DFT results

r2SCAN+D3(BJ) run on Br1 S1 (space group Aea2), at 4 gigapascals (remark: without LO-TO splitting) finished: top zone-centre optical mode = 560 cm^-1